a-HfO$_2$ (6.7 F/nm²), F atom (in ClF; bonded to Cl, and to Hf of the surface) of reacted ClF3 (split into ClF2 (on Hf) and F (on Hf)), adsorbate coverage of 0.84 per nm²
functional: PBEsol ΔSCF on r²SCAN+rVV10 geometries
remark: not checked against measurements; one small patch, and a learned potential made the glass; the surface is metastable, as it has a lower form; other products may be lower; less sure, as electrons probably drifted into a level that the hole pulls down
F 1s core-level shift vs. the mean of the 3 F atoms bonded to Cl in gas-phase ClF$_3$: -2.22 eV

pristine β-Si$_3$N$_4$(0001), F atom (bonded to Si of the surface; F-surface Si 1.58 Å) of reacted CF4 (split into CF2 (on N) and 2 × F (on Si)), adsorbate coverage of 0.67 per nm²
functional: HSE06 ΔSCF on r²SCAN+rVV10 geometries
remark: not checked against measurements; the surface is metastable, as it has a lower form; other products may be lower
F 1s XPS chemical shift referenced to the F atom bonded to C in the free CF$_4$ molecule: -4.48 eV